Calculated properties

- Cd4HgSeTe4 (Cm): HSE theoretical widest gap near the Fermi level 0.783 eV, theoretical gap between filled and empty levels 0.783 eV
- SbSe₂ (C2/m), atomically thin sheet, 1 layer: rev-vdW-DF2 hole mass (harmonic mean over directions) 0.311 m_e
- Al₆As₄PSb (Pm), substitutional germanium on the antimony site, 1 in 4: GGA-PBEsol (remark: doubtful) substitution energy 0.61 eV
- Y₂Pt₅Cu₅ intermetallic (Pmmm): HSE density of states within about 0.4 eV of the Fermi level 0.268 states/eV per atom
- MnFe₃N₄ (manganese iron nitride) (I4̄2m), substitutional copper on the manganese site, 1 in 4: r²SCAN density of states within about 0.4 eV of the Fermi level 0.589 states/eV per atom
- Sr2SbBr (I41/amd), (101) surface, 11.6 Å film: HSE12 theoretical band gap 1.96 eV
- Ca₂PtSi (calcium platinum silicide) (R3m), substitutional gold on the platinum site, 1 in 7: r²SCAN lattice constant a 4.199 Å, lattice constant c 22.73 Å, mean distance from the doped site to its 3 nearest neighbours 2.494 Å, change in volume per atom 0.768 %
- Ti₂NbRu₆Al₃ intermetallic (P3̄m1): optB86b-vdW density of states within about 0.4 eV of the Fermi level 0.712 states/eV per atom
- B₂Cu₂O₆Sr (I4/mcm), neutral native oxygen interstitial, 44-atom cell: GGA-PBEsol (remark: not the ground state; doubtful: the moment doesn't fit the electron count, so bands are partly filled on this k-mesh) net spin moment of the cell 6.144 μB, largest spin moment on one atom 0.592 μB
- Ti₄Al₃ intermetallic (Cmmm), neutral missing aluminum atom, 28-atom cell: GGA-PBEsol density of states within about 0.4 eV of the Fermi level 0.782 states/eV per atom
- Pb₂SeTe (Pmn2₁), substitutional antimony on the tellurium site, 1 in 8: GGA-PBEsol theoretical gap between filled and empty levels 0.000 eV
- Mg₃CdSn₂O₈ (magnesium cadmium tin oxide) (Pm): r2SCAN+D3(BJ)-ATM static dielectric constant 13.1